Computed values

Compound	Symmetry	Theory	Remark	Formation energy [eV per atom]	observed
BaAuIn3	I4mm	PET-MAD-S 1.6 (machine-learned potential)	-	-0.63	-
rhombohedral TlCoF6	R-3	AM05	doubtful: it includes the strain energy of another functional's geometry	-1.71	-
ZrSiO4	I-4m2	HSE06	-	-3.19	ZrSiO4 (zircon, I41/amd): formation enthalpy = -2033.4 kJ/mol
monoclinic Sc4PAsBi2	P2/m	HSE06	-	-1.22	-
monoclinic TaZrSi4	Cm	WC	doubtful: it includes the strain energy of another functional's geometry	-0.15	-
cubic Na3ScO3	Pm-3m	OFR2	-	-2.11	-
BaCaZn2Ge2	P-3m1	LAK	doubtful: it includes the strain energy of another functional's geometry	-0.52	-
wurtz-stannite Cu2CdSiS4	-	WC	doubtful: it includes the strain energy of another functional's geometry	-0.54	-
orthorhombic LaNi4Ge	Cmmm	PET-OMat-S (machine-learned potential)	-	-0.46	-
MgHgZn2Te3Se	Cm	SevenNet-0 (machine-learned potential)	-	-0.55	-
rhombohedral NaBiTi2O6	R3	HSE06	doubtful: two programs disagree under PBEsol	-2.50	-
Y5SbAs4	Immm	AM05	doubtful: it includes the strain energy of another functional's geometry	-1.45	-
tetragonal CsKLi2S2	P4mm	LDA	-	-1.34	-
Ti2TaCu6	P6/mmm	PBEsol	-	-0.09	-
rhombohedral In4Al3As2P5	R3m	HSE06	-	-0.46	-
WC-type NbN	P-6m2	rev-vdW-DF2	-	-1.42	NbN (phase not stated): formation enthalpy = -235.9 kJ/mol (298 K)